First-principles data

| Crystal | Functional | Remark | Hopping rate per path in the second easiest direction at 25 °C [s⁻¹] | Hopping rate per path in the second easiest direction at 100 °C [s⁻¹] | Hopping rate per path in the second easiest direction at 250 °C [s⁻¹] | Hopping rate per path in the second easiest direction at 400 °C [s⁻¹] |
|---|---|---|---|---|---|---|
| isolated Ir adatom on Cu(110) under 1.5% biaxial compressive strain | transition-state theory on PBEsol with r2SCAN+rVV10's prefactor | not checked against measurements; the adatom is metastable, as it's lower once it enters or rearranges the surface | 2.1e-33 | 2.6e-24 | 6.2e-14 | 3.5e-08 |
| a single Ru adatom on bare NiSi(010), in the setting Pnma, whose b is the shortest axis | transition-state theory on r2SCAN+rVV10 | this method missed its lab check on barriers; probably depends on the cell's size; the thin slab distorts; the surface is metastable, as it has a lower form | 1.2e-43 | 2.1e-32 | 1.4e-19 | 1.8e-12 |
| a single H adatom on bare GaN(10-10) | transition-state theory on HSE06//r2SCAN+rVV10 with r2SCAN+rVV10's prefactor | the same calculation in r2SCAN+rVV10 missed its lab check on barriers | 2.8e-30 | 1.2e-21 | 8.4e-12 | 2.6e-06 |
| Cl/β-Mo2N(001) (single adatom, clean surface) | transition-state theory on rev-vdW-DF2 | the same calculation in r2SCAN+rVV10 missed its lab check on barriers | 1.9e+07 | 1.9e+08 | 2.6e+09 | 1.1e+10 |
| lone Cu ad-atom on Co(10-10) | transition-state theory on RPBE | the same calculation in r2SCAN+rVV10 missed its lab check on barriers | 6.0 | 1200 | 520000 | 1.5e+07 |
| isolated Al adatom on the bare RuAl(110) surface | transition-state theory on rev-vdW-DF2 | the same calculation in r2SCAN+rVV10 missed its lab check on barriers | 0.00041 | 0.77 | 4200 | 490000 |
| lone Mo ad-atom on Ir(110) | transition-state theory on PBEsol | the same calculation in r2SCAN+rVV10 missed its lab check on barriers | 8.6e-21 | 2.6e-14 | 6.6e-07 | 0.0082 |
| isolated Co adatom on the bare GaAs(110) surface | transition-state theory on r2SCAN+rVV10 | this method missed its lab check on barriers; it lies within the top layers, so is no ordinary adatom; assumes that the spin changes freely along the path | 2.9e-10 | 8.2e-06 | 0.98 | 640 |
| isolated F adatom on the bare AlN(10-10) surface | transition-state theory on rev-vdW-DF2 with r2SCAN+rVV10's prefactor | the same calculation in r2SCAN+rVV10 missed its lab check on barriers | 3.8e-35 | 1.5e-25 | 1.4e-14 | 1.7e-08 |
| a single W adatom on W(211) | transition-state theory on RPBE with PBEsol's prefactor | the same calculation in r2SCAN+rVV10 missed its lab check on barriers | 9.5e-37 | 4.9e-27 | 5.8e-16 | 8.1e-10 |